Simulation summary

methylated amorphous SiO<sub>2</sub> with 2.8 Si-CH<sub>3</sub>/nm² and 1.4 OH/nm² (model of SiOCH), butanethiol adsorbed, supercell area of 1.45 nm² / transition-state theory on rev-vdW-DF2//r²SCAN+rVV10 (remark: not checked against measurements; one patch of a glass that a learned potential made; the slab may have a lower form) / Arrhenius E<sub>a</sub> for molecular desorption at 250 °C 0.63 eV / log10 of the rate coefficient for molecular desorption in s⁻¹ at 150 °C 9.4 / log10 of the rate coefficient for molecular desorption in s⁻¹ at 250 °C 10.8 / log10 of the rate coefficient for molecular desorption in s⁻¹ at 350 °C 11.8 / log10 of the rate coefficient for molecular desorption in s⁻¹ at 450 °C 12.5
amorphous Si<sub>3</sub>N<sub>4</sub> with 4.3 NH<sub>2</sub> and 4.3 NH per 100 Å² of surface, MoO2Cl2 adsorbed on a full inhibitor layer of 2,2,6,6-tetramethyl-3,5-heptanedione (enol) (bound by Hthd + NH2* → C11H19O2* + NH3; 1.7 per nm²), less one molecule per cell,, supercell area of 1.16 nm² / transition-state theory on r²SCAN+rVV10 (remark: not checked against measurements; one patch of a glass that a learned potential made; the reference layer relaxed to a lower form; the slab has a lower form; with estimated vibrations) / Arrhenius E<sub>a</sub> for molecular desorption at 400 °C 1.09 eV / log10 of the desorption prefactor of the molecularly adsorbed species in s⁻¹ at 400 °C 17.4 / log10 of the rate coefficient for molecular desorption in s⁻¹ at 250 °C 6.8 / log10 of the rate coefficient for molecular desorption in s⁻¹ at 400 °C 9.2 / log10 of the rate coefficient for molecular desorption in s⁻¹ at 550 °C 10.6